Simulation summary

Within GGA-PBE, a (11-20)-oriented surface of NbTaC [P3m1, trigonal] (6.2 Å thick) is found to have a DOS within ~0.2 eV of E_F of 0.924 states/eV per atom.

A (010)-oriented slab of PtTiSi2 (slab thickness of about 9 Å, indexed in the ordered cell, Si atoms nearest the surface replaced with Ge) was studied in GGA-PBEsol, where its DOS within ~0.2 eV of E_F equals 0.618 states/eV per atom.